orthorhombic CaZrO$_{3}$, Ag$_\text{i}$ center / the study of a defect (r2SCAN, against HSE06's band edges) / defect formation energy for a midgap Fermi level, minimized over the allowed atomic chemical potentials: 4.25 eV / interstitial E$_{f}$ at E$_{F}$ = E$_{g}$/2 (elemental chemical potential): 4.25 eV
Fe$_{14}$CoAl [No. 160] / DFT (r2SCAN) / highest magnetic moment on any atom: 2.84 Bohr magnetons / saturation magnetization: 2.36 T / absolute spin polarisation at the Fermi level: 37 % / energy gain of the FM state over the most stable alternative spin configuration: 85 meV per magnetic atom
breyite (CaSiO3) [P-1], (001) surface / r2SCAN+rVV10 / semi-local DFT electron affinity (EA): 1.05 eV / semilocal IP: 6.56 eV
Ta$_{5}$Ga$_{2}$Sn(001) surface [No. 69] / RPBE / CO adsorption energy (RPBE): -2.79 eV
PbUO$_{4}$(010) surface [No. 57], against: TiO2 / HSE06, as a correction to r2SCAN+rVV10 / E$_{vac}$ − E$_{VBM}$ (HSE06): 5.93 eV / electron affinity (EA) from the HSE06 hybrid functional: 2.87 eV
MgCdSe$_{2}$ [No. 33] / hybrid DFT (HSE06) / average volume per atom: 28 Å³ per atom
ScHf5N6 [R-3m] / DFT (r2SCAN) / total magnetic moment per atom: 0.0 Bohr magnetons per atom
MnSiO$_{3}$ [No. 15] / r2SCAN+U / highest magnetic moment on any atom: 4.24 Bohr magnetons / saturation magnetization: 0.00 T / energy gain of the FM state over the most stable alternative spin configuration: -13 meV per magnetic atom